We ran DFT-r2SCAN on Ga2YCaSi2 (P-6m2) and found that its solar absorptance of a flat surface is 49 %, its LSPR quality factor −ε′/ε″ (λ = 555 nm) is 0.00, its spectral reflectance at 555 nm is 48 %, its luminous transmittance in daylight (10 nm film) is 27 %, its reflectance difference between polarizations at 555 nm is 5 points and its plasma frequency anisotropy ωp,mid/ωp,max along the principal axes is 1.
We ran DFT-r2SCAN on Sn4PdLi (I4/mcm) and found that its solar absorptance of a flat surface is 28 %, its LSPR quality factor −ε′/ε″ (λ = 250 nm) is 1.00, its spectral reflectance at 250 nm is 61 % and its luminous transmittance in daylight (10 nm film) is 15 %.
We ran r²SCAN+rVV10 on Pd2Nb (Immm) and found that its solar absorptance of a flat surface is 40 %, its LSPR quality factor −ε′/ε″ (λ = 633 nm) is 0.00, its spectral reflectance at 633 nm is 56 %, its luminous transmittance in daylight (10 nm film) is 20 %, its reflectance difference between polarizations at 633 nm is 11 points and its mean interband contribution to Im ε between 800 and 2500 nm is 25.9.
When Zn2CaGe2 (I4/mmm) is calculated with DFT-r2SCAN, the solar absorptance of a flat surface is 48 %, the LSPR quality factor −ε′/ε″ (λ = 633 nm) is 0.00, the spectral reflectance at 633 nm is 52 %, the luminous transmittance in daylight (10 nm film) is 17 %, the reflectance difference between polarizations at 633 nm is 17 points and the plasma frequency anisotropy ωp,mid/ωp,max along the principal axes is 1.
When CaGaSi (P-6m2) is calculated with DFT-r2SCAN, the solar absorptance of a flat surface is 54 %, the LSPR quality factor −ε′/ε″ (λ = 633 nm) is 0.00, the spectral reflectance at 633 nm is 27 % and the luminous transmittance in daylight (10 nm film) is 43 %.
When BaCdBiAs (I4/mmm) is calculated with r²SCAN+rVV10, the solar absorptance of a flat surface is 52 %, the LSPR quality factor −ε′/ε″ (λ = 555 nm) is 0.00, the spectral reflectance at 555 nm is 28 %, the luminous transmittance in daylight (10 nm film) is 51 %, the reflectance difference between polarizations at 555 nm is 11 points and the plasma frequency anisotropy ωp,mid/ωp,max along the principal axes is 1.
We ran DFT-r2SCAN on Au2Ca (P6/mmm) and found that its solar absorptance of a flat surface is 39 %, its LSPR quality factor −ε′/ε″ (λ = 633 nm) is 0.63, its spectral reflectance at 633 nm is 50 %, its luminous transmittance in daylight (10 nm film) is 50 %, its reflectance difference between polarizations at 633 nm is 55 points and its plasma frequency anisotropy ωp,mid/ωp,max along the principal axes is 1.
We ran DFT-r2SCAN on Cr4AlB4 (Immm) and found that its solar absorptance of a flat surface is 43 %, its LSPR quality factor −ε′/ε″ (λ = 633 nm) is 0.00, its spectral reflectance at 633 nm is 57 %, its reflectance difference between polarizations at 633 nm is 5 points and its plasma frequency anisotropy ωp,mid/ωp,max along the principal axes is 0.74.
We ran r²SCAN+rVV10 on Nb2Bi2PbS4 (R-3m) and found that its solar absorptance of a flat surface is 41 %, its LSPR quality factor −ε′/ε″ (λ = 633 nm) is 0.00 and its spectral reflectance at 633 nm is 45 %.
We ran DFT-r2SCAN on Pb3In2Zr3C2 (R-3m) and found that its solar absorptance of a flat surface is 32 %, its LSPR quality factor −ε′/ε″ (λ = 532 nm) is 0.43, its spectral reflectance at 532 nm is 67 % and its luminous transmittance in daylight (10 nm film) is 13 %.
When CaSbBr (P4/nmm) is calculated with r²SCAN+rVV10, the solar absorptance of a flat surface is 42 %, the LSPR quality factor −ε′/ε″ (λ = 633 nm) is 1.35, the spectral reflectance at 633 nm is 65 %, the luminous transmittance in daylight (10 nm film) is 76 %, the reflectance difference between polarizations at 633 nm is 61 points and the plasma frequency anisotropy ωp,mid/ωp,max along the principal axes is 1.
When Sc3PdC4 (Immm) is calculated with DFT-r2SCAN, the solar absorptance of a flat surface is 52 %, the LSPR quality factor −ε′/ε″ (λ = 633 nm) is 0.17, the spectral reflectance at 633 nm is 47 % and the luminous transmittance T_lum at a film thickness of 10 nm is 43 %.
We ran DFT-r2SCAN on AlCa (Cmcm) and found that its solar absorptance of a flat surface is 38 %, its LSPR quality factor −ε′/ε″ (λ = 633 nm) is 0.57, its spectral reflectance at 633 nm is 63 %, its luminous transmittance in daylight (10 nm film) is 34 %, its reflectance difference between polarizations at 633 nm is 2 points and its plasma frequency anisotropy ωp,mid/ωp,max along the principal axes is 0.48.
When NbTe2 (Fd-3m) is calculated with r²SCAN+rVV10, the solar absorptance of a flat surface is 55 % and the red-green coordinate a* minus yellow-blue coordinate b* is 13.
We ran DFT-r2SCAN on Rh6Sc2P (Fm-3m) and found that its solar absorptance of a flat surface is 42 %, its LSPR quality factor −ε′/ε″ (λ = 450 nm) is 0.00, its spectral reflectance at 450 nm is 50 % and its reflectance difference between polarizations at 450 nm is 0 points.
We ran r²SCAN+rVV10 on Bi2PdBa (Cmcm) and found that its solar absorptance of a flat surface is 46 %, its LSPR quality factor −ε′/ε″ (λ = 633 nm) is 0.09 and its spectral reflectance at 633 nm is 51 %.
When Zn2Pt2Ca (I4/mmm) is calculated with DFT-r2SCAN, the solar absorptance of a flat surface is 40 %, the LSPR quality factor −ε′/ε″ (λ = 633 nm) is 0.00, the spectral reflectance at 633 nm is 51 % and the luminous transmittance in daylight (10 nm film) is 23 %.
When SnRu3C (Pm-3m) is calculated with DFT-r2SCAN, the solar absorptance of a flat surface is 46 %, the LSPR quality factor −ε′/ε″ (λ = 633 nm) is 0.00, the spectral reflectance at 633 nm is 61 % and the luminous transmittance in daylight (10 nm film) is 13 %.
We ran DFT-r2SCAN on AlZnCa (Pnma) and found that its solar absorptance of a flat surface is 39 %, its LSPR quality factor −ε′/ε″ (λ = 350 nm) is 0.69, its spectral reflectance at 350 nm is 59 %, its luminous transmittance in daylight (10 nm film) is 20 % and its reflectance difference between polarizations at 350 nm is 12 points.
We ran r²SCAN+rVV10 on AlZnTl2Te5 (Imm2) and found that its solar absorptance of a flat surface is 58 %, its LSPR quality factor −ε′/ε″ (λ = 633 nm) is 0.00 and its spectral reflectance at 633 nm is 20 %.
When Th2SnTe (Fm-3m) is calculated with r²SCAN+rVV10, the solar absorptance of a flat surface is 47 %, the LSPR quality factor −ε′/ε″ (λ = 532 nm) is 0.00, the spectral reflectance at 532 nm is 58 % and the luminous transmittance in daylight (10 nm film) is 15 %.
We ran DFT-r2SCAN on Rh3Te4 (C2/m) and found that its solar absorptance of a flat surface is 45 %, its LSPR quality factor −ε′/ε″ (λ = 633 nm) is 0.11, its spectral reflectance at 633 nm is 54 % and its luminous transmittance T_lum at a film thickness of 10 nm is 29 %.
When LiIrSn4 (I4/mcm) is calculated with DFT-r2SCAN, the solar absorptance of a flat surface is 41 %, the LSPR quality factor −ε′/ε″ (λ = 633 nm) is 0.00, the spectral reflectance at 633 nm is 60 %, the luminous transmittance in daylight (10 nm film) is 16 %, the reflectance difference between polarizations at 633 nm is 13 points and the mean interband contribution to Im ε between 800 and 2500 nm is 28.0.
When YSb2Te (P4/nmm) is calculated with r²SCAN+rVV10, the solar absorptance of a flat surface is 36 %, the LSPR quality factor −ε′/ε″ (λ = 633 nm) is 0.78 and the spectral reflectance at 633 nm is 71 %.